Calculated properties

compound  space group  system  method  remark  result
ZrN  Fm3̄m, #225  vacancy-mediated Al diffusion, on N's site, paired with a vacancy of N, rich limits set by the pure elements or spontaneous vacancies, ignoring other compounds  PBEsol on r²SCAN geometries  the same calculation in r2SCAN missed its lab check; diffusion in real samples may be far faster  activation energy for diffusion including vacancy formation in the zirconium-rich limit 2.32 eV; activation energy for diffusion including vacancy formation in the nitrogen-rich limit 5.29 eV
NiAl  Pm-3m  W migration by the vacancy mechanism, on Ni's site, paired with a vacancy of Ni, rich limits set by the pure elements or spontaneous vacancies, ignoring other compounds  RPBE on r²SCAN geometries  the same calculation in r2SCAN missed its lab check; an upper bound; diffusion in real samples may be far faster  activation energy for diffusion including vacancy formation in the nickel-rich limit 3.48 eV; activation energy for diffusion including vacancy formation in the aluminum-rich limit 2.43 eV
V₂N  P3̄1m, #162  vacancy-mediated Co diffusion, on V's site, paired with a vacancy of V, rich limits set by the pure elements or spontaneous vacancies, ignoring other compounds  r²SCAN  this method missed its lab check; a lower path may be missing; diffusion in real samples may be far faster  activation energy for diffusion including vacancy formation in the vanadium-rich limit 4.96 eV; activation energy for diffusion including vacancy formation in the nitrogen-rich limit 3.32 eV
Ta  Im3̄m, #229  vacancy-mediated Ag diffusion, on Ta's site, paired with a vacancy of Ta  PBEsol on r²SCAN geometries  the same calculation in r2SCAN missed its lab check on differences between solutes  intrinsic diffusion activation energy (equilibrium vacancies) 4.00 eV; extrinsic diffusion activation energy (fixed vacancy concentration) 0.73 eV